DFT results

formula & functional & remark & mass density [g cm⁻³] \\
\hline
amorphous Hf0.83Ti0.09Zr0.08O2 & r2SCAN+rVV10 & a learned potential made the glass & 8.63 \\